DFT results

SnGe₇C₄ (P3m1, No. 156), -0.5% uniaxial strain along [11-20]; GFN1-xTB (tight binding); volume: 16.4 Å³ per atom
LaLuNb₂O₈ (Cm, No. 8); r²SCAN (remark: without LO-TO splitting); highest optical phonon frequency at Γ: 863 1/cm
Sc₂In₂AlN₅ (R-3m, No. 166); r²SCAN; minimum optical phonon frequency ω_min at the Γ point (imaginary modes negative): 96.40 1/cm; mean phonon thermal conductivity κ_ph at a temperature of 300 K: 7.836 W m-1 K-1; 300 K lattice thermal conductivity (LTC) transverse to the c axis: 8.650 W m-1 K-1; c-axis κ_lat at 300 K: 6.207 W m-1 K-1; κ_l,avg (300 K, no isotope scattering): 7.843 W m-1 K-1
Ta₄CO (C2/m, No. 12); r²SCAN; DOS within ~0.2 eV of E_F: 0.440 states/eV per atom